Calculated properties

rev-vdW-DF2 gives the reaction CH3CH* → CH3* + CH* on Si/Ti-terminated Ti5Si3(0001) (remark: not checked against measurements; the program warned about an electronic state) a reaction energy (each species adsorbed separately) of -0.85 eV.
optB88-vdW//rev-vdW-DF2 predicts that the O-elimination step cyclo[C(O)CHCH2CHCHCHCHCH]* → cyclo[CCHCH2CHCHCHCHCH]* + O* on an Rh(100) slab (remark: not checked against measurements) has a reaction energy (each species adsorbed separately) of 0.50 eV.
r2SCAN+rVV10//rev-vdW-DF2 predicts that CH3CHI(ads) → CH2CHI(ads) + H(ads) on the Cu(111) surface (remark: not checked against measurements) has a reaction energy (each species adsorbed separately) of 0.70 eV.
rev-vdW-DF2 predicts that the reaction H2O2* → 2 OH* on Ir(111) precovered with 7.8 CO per nm² (1.03 nm² cell) (remark: not checked against measurements) has a reaction energy (each species adsorbed separately) of -2.16 eV.
RPBE//rev-vdW-DF2 predicts that SiCl4* dissociation into SiCl3* and Cl* on Si-terminated Mo3Si(110) with 8.9 preadsorbed C atoms per nm² (1.35 nm² cell) (remark: not checked against measurements; the surface itself rearranges; an adsorbed state may be short-lived; may include a further rebuilding of the surface) has a reaction energy (each species adsorbed separately) of -1.11 eV.
rev-vdW-DF2 gives Al(CH3CH(CH2)CH3)F* → AlF* + CH3CH(CH2)CH3* on the Al-terminated Ni2Al3(10-11) surface (remark: this method puts whole depositions too far uphill) a reaction energy (each species adsorbed separately) of -0.32 eV.
RPBE//rev-vdW-DF2 gives the reaction HCOOH* → HCO* + OH* on Ru(10-15) precovered with 1.2 dmbd per nm² (1.69 nm² cell, dmbd: 2,3-dimethylbutadiene) (remark: not checked against measurements; an adsorbed state may be short-lived) a reaction energy (each species adsorbed separately) of -0.83 eV.
rev-vdW-DF2//r2SCAN+rVV10 predicts that the etch step (*N)2(*NH)Si(OH) + H2O(g) + H2O(g) → (*N)2Si(OH)2···*NH2 + H2O(g) (H2O adding across the Si-N back bond (to *NH), with a second H2O as the proton's relay) on amorphous Si3N4 substrate covered with NH2 at 4.3 per nm² and NH at 4.3 per nm² (at the Si that starts bonded to O at 1.64, N at 1.71, N at 1.79 and N at 1.86 Å, 1.16 nm² cell) (remark: not checked against measurements; its edge-sharing tetrahedra may be unusually reactive; one patch of a glass that a learned potential made; one site of one small amorphous model; other bonds change too; the surface is metastable, as it has a lower form) has a reaction energy (from the separated reactants to the separated products) of -2.34 eV, a reaction energy (from the separated reactants to the adsorbed products, before desorption) of -3.00 eV and a desorption energy of the gaseous product of 0.66 eV.
RPBE//rev-vdW-DF2 gives *W(CH3)Br4 + *H → *WBr4 + *CH4 on W(110) (remark: this method puts whole depositions too far uphill) a reaction energy (each species adsorbed separately) of -0.28 eV.
optB88-vdW//rev-vdW-DF2 predicts that O abstraction from HCHO* to give CH2* and O* on Mo(110) bearing 1.7 PhEt per nm² (1.75 nm² cell, PhEt: ethylbenzene) (remark: not checked against measurements; the search may have missed a lower arrangement of the layer) has a reaction energy (each species adsorbed separately) of -1.62 eV.
RPBE//r2SCAN+rVV10 gives the etch step (*C)3Si• + XeF2(g) → (*C)3SiF + XeF(g) (the dangling bond taking F from XeF2) on 4H-SiC(0001) surface with each topmost Si atom terminated by one H atom (0.98 nm² cell) (remark: not checked against measurements; on the hexagonally stacked one of this polytype's two terraces) a reaction energy (from the separated reactants to the separated products) of -3.63 eV, a reaction energy (from the separated reactants to the adsorbed products, before desorption) of -3.60 eV and a desorption energy of the gaseous product of -0.04 eV.
HSE06-D3(BJ)//r2SCAN+rVV10 gives the etch step (*Ge)(*GeH)(*Si)SiH + Cl2(g) → (*Ge)(*GeH)SiHCl + *SiCl (Cl2 breaking the Si-Si back bond) on hydrogen-passivated Si0.5Ge0.5(100)-2×1 surface with a single H bonded to every dimer atom (at the Si that starts bonded to H at 1.49, Si at 2.36, Ge at 2.40 and Ge at 2.45 Å, whose 2.36 Å bond breaks, 1.22 nm² cell) (remark: not checked against measurements; one random arrangement of the alloy) a reaction energy (from the separated reactants to the product) of -2.23 eV.
rev-vdW-DF2 on r2SCAN+rVV10 geometries predicts that the reaction Mg-O + HF → Mg-F + H-O of one molecule with one Mg-O bond in amorphous-phase CaMgSi2O6 (at one 1.92 Å bond picked as typical, with the attacked Mg bonded to 4 O, and the leaving O to 1 Si, 1 Mg and 1 Ca at angles of 128° and 133° to the bond) (remark: the same calculation in r2SCAN+rVV10 missed its lab check on reaction energies; a learned potential made the glass; other bonds change too; the search is unsure in glasses with a metal; the molecule falls apart with no barrier; the attacked bond doesn't fully break) has a reaction energy (from the free gas and the empty glass, negative if favourable) of -0.24 eV.
r2SCAN+rVV10 predicts that the reaction Se-Se + CH3OH → Se-OCH3 + H-Se of one molecule with one Se-Se bond in amorphous-phase GeSe2 (lowest found in a search over such bonds) (remark: this method missed its lab check on reaction energies; a learned potential made the glass) has a reaction energy (from the free gas and the empty glass, negative if favourable) of 0.68 eV.
rev-vdW-DF2 predicts that Hf(N(CH3)2)3 → Hf(N(CH3)2)2 + N(CH3)2 (all species adsorbed, HfN(100), Hf/N termination) (remark: this method puts whole depositions too far uphill) has a reaction energy (each species adsorbed separately) of 0.11 eV.
rev-vdW-DF2 predicts that the reaction AlF2* → AlF* + F* on Pt(111) (remark: this method puts whole depositions too far uphill) has a reaction energy (each species adsorbed separately) of 1.44 eV.